Simulation summary

formula	system	functional	shortest Ag-Mo contact [angstrom]	d_min(Ag-Ag) [angstrom]	Bader charge of the Ag solute [e]	grain boundary expansion relative to the clean boundary, measured along the boundary normal [angstrom]
Ag-decorated Σ13(510)/[001] STGB in bcc-Mo	substitutional solute on the Mo site, 3.95 atoms nm⁻²	DFT (r2SCAN)	2.94	3.15	-0.37	0.17